First-principles data

alpha-quartz GeO2, oxygen-site fluorine, net magnetization 0 μB (q = +1), 1 μB (q = 0) | HSE06 + one-dimensional multiphonon theory (remark: one charge is never the lowest (negative U); one vibration describes it poorly; from an extrapolated curve; other routes probably dominate; such values missed their lab check badly, and real capture can be far faster) | electron trapping cross-section at 300 K, direct multiphonon mechanism, trap charge +1 before capture: 3.1e-15 cm² | electron trapping cross-section at 150 K, direct multiphonon mechanism, trap charge +1 before capture: 5.2e-17 cm² | electron trapping cross-section at 450 K, direct multiphonon mechanism, trap charge +1 before capture: 1.6e-14 cm² | electron trapping coefficient at 300 K via direct multiphonon emission, trap charge state +1 prior to capture: 5.6e-08 cm³/s | activation energy of the electron capture cross-section near 300 K, charge state +1: 0.12 eV